Calculated properties

crystal	functional	distance to the nearest Ni atom (at its lowest site) [Å]	height above the clean surface's outermost atom (at its lowest site) [Å]	Bader charge (at its lowest site) [e]	magnitude of its Hirshfeld spin moment (at its lowest site) [μB]	energy in the hcp hollow less that in the fcc hollow [eV]
a single Co adatom on Ni(111) under 1.5% of biaxial tension	RPBE	2.29	1.71	0.17	2.22	-0.029